| Crystal | Symmetry | System | Method | Result | experiment |
|---|---|---|---|---|---|
| HfRhSi | P-62m | - | r2SCAN | energy of formation -1.10 eV per atom | - |
| TiO2 | P42/nmc | - | GW (G0W0 from PBE) | calculated band gap 3.79 eV | TiO2 (phase not stated): band gap 3.0 eV (bulk) |
| CaMnF4 | I4/mcm | under biaxial strain of +2.4% in the (001) plane | r2SCANh | calculated band gap 4.33 eV | - |
| SnZn2S3 | P3m1 | - | PBE | hole mass (harmonic mean over directions) 0.531 m_e | - |